Calculated properties

compound	symmetry	theory	remark	net moment [μB per atom]
ScHf3B2BiS	P3m1, No. 156	DFT (r2SCAN)	-	0.00
Cu2SiTe3	Pnnm, No. 58	hybrid DFT (HSE06)	-	0.00
Ti3MoC3	Cmcm	DFT (r2SCAN)	-	0.00
K2ZnV2O7	C2/c, No. 15	r2SCAN+U	-	0.00
TiV3Mo2Si2	C2, No. 5	DFT (r2SCAN)	-	0.06
In3AsSe3	Cm, No. 8	r2SCAN+rVV10	-	0.00
Ho3MgBi5	P63/mcm, No. 193	DFT (r2SCAN)	4f moments left out	0.00
Zr4C2SF2	R3m, No. 160	DFT (r2SCAN)	-	0.00
MgBeSe2	P3m1, No. 156	r2SCAN+rVV10	-	0.00
Tl2Te2O7	Imma, No. 74	DFT (r2SCAN)	-	0.00
MgRhBi	Pnma, No. 62	r2SCAN+rVV10	-	0.00
CuTaO3	R-3c, No. 167	r2SCAN+rVV10	-	0.00